Simulation summary

At the HSE06 level, the Zn4Ca3 (010) surface (Immm, no. 71) (11.1 Å film) shows an electron work function of 3.1 eV.
At the PBEsol level, the NiCo4 (100) surface (C2/m, no. 12) (7.1 Å film) shows an electron work function of 4.6 eV.
According to r²SCAN, the (001) surface of CoRuP2 (P21/m) (17.3 Å film) has an electron work function of 5.3 eV.
At the HISS level, the Ag3Au8 (100) surface (C2/m, no. 12) (4.4 Å film) (remark: doubtful) shows an electron work function of 5.0 eV.
At the r²SCAN level, the In2Pd2Sc (10-10) surface (P-3m1, no. 164) (11.8 Å film) shows an electron work function of 4.5 eV.
At the PBEsol level, the β-molybdenum monoboride (100) surface (7.8 Å film) shows an electron work function of 4.4 eV.
At the r2SCAN+SOC level, the ZnAuTi4C2 (11-20) surface (P-6m2, no. 187) (4.5 Å film) shows an electron work function of 3.6 eV.
At the PBEsol level, the PtIrZr2Si2 (100) surface (Pmn2_1, no. 31) (5.8 Å film) shows an electron work function of 4.4 eV.
According to r²SCAN, the CuGeAsSe (11-20) surface (R3m, no. 160) (5.9 Å film) has an electron work function of 5.3 eV.
According to HSE06, the PbYb (110) surface (P4/mmm, no. 123) (10.0 Å film) has an electron work function of 3.1 eV.
According to HSE06, P substituting for S in a sheet of CoTeS (1 in 12) (remark: doubtful) has an electron work function of 4.8 eV.
According to r²SCAN, the Ni3Ge2 (0001) surface (R-3m, no. 166) (12.2 Å film) has an electron work function of 4.7 eV.
According to r²SCAN, the Cr2As (001) surface (P4/nmm, no. 129) (18.7 Å film) has an electron work function of 3.6 eV.
According to LDA, the PtSc6Te2 (10-10) surface (P-62m, no. 189) (20.1 Å film) has an electron work function of 2.8 eV.
According to PBEsol, the Sn2Ir2Mg (0001) surface (P-3m1, no. 164) (10.8 Å film) has an electron work function of 4.6 eV.
At the HSEsol level, the (100) surface of V3Rh7 (C2/m) (13.3 Å film) shows an electron work function of 4.3 eV.
According to r2SCAN+rVV10, the (100) surface of BaCoSi (P4/nmm) (9.7 Å film) has an electron work function of 2.7 eV.
At the r²SCAN level, the (11-20) surface of Ti4RuAlN2 (P-6m2) (7.3 Å film) shows an electron work function of 3.4 eV.
At the HISS level, a (100)-oriented slab of Ag3Au4Pd (about 10 Å thick ({110} on the underlying tetragonal axes), with Cd for the outermost Ag) shows an electron work function of 4.5 eV.
At the r²SCAN level, a (10-10) film of Mg3Y3Pd2Au (about 13 Å thick (on the ordered crystal's own axes), with Sc for the outermost Y) shows an electron work function of 3.4 eV.
According to r²SCAN, a (110)-oriented slab of Ti2CO (about 8 Å thick, with Ni for the outermost Ti) has an electron work function of 5.2 eV.
According to PBEsol, the SnInZr (001) surface (Cmcm, no. 63) (4.2 Å film) has an electron work function of 4.1 eV.
According to r2SCAN+SOC, the GaPt6Ba2As (11-20) surface (R-3m, no. 166) (6.7 Å film) has an electron work function of 4.3 eV.
According to r2SCAN+SOC, the Rh4Ir5 (100) surface (I4/mmm, no. 139) (12.1 Å film) has an electron work function of 4.7 eV.
According to r²SCAN, the Al3RhMg3Si2 (10-10) surface (P-62m, no. 189) (5.8 Å film) has an electron work function of 4.3 eV.
At the r²SCAN level, the (100) surface of ScNi2Al2 (P4/nmm) (7.6 Å film) shows an electron work function of 4.2 eV.
According to r2SCAN+rVV10, the (110) surface of NbPd3Zn2 (P4/mmm) (8.0 Å film) has an electron work function of 4.5 eV.
According to HSEsol, the NiLa5Te2 (010) surface (Pbam, no. 55) (12.5 Å film) has an electron work function of 2.8 eV.
At the PBEsol level, the Al4NiPtRu2 (110) surface (P4mm, no. 99) (6.4 Å film) shows an electron work function of 4.9 eV.
According to HISS+SOC, the GaInPt4Y2 (10-10) surface (P-3m1, no. 164) (3.8 Å film) has an electron work function of 3.7 eV.
At the MS-PBEl level, the Sc3As2S (010) surface (Immm, no. 71) (10.7 Å film) shows an electron work function of 3.3 eV.
According to r²SCAN, a (101)-oriented slab of RhNb (about 11 Å thick, with Zr for the outermost Nb) has an electron work function of 4.1 eV.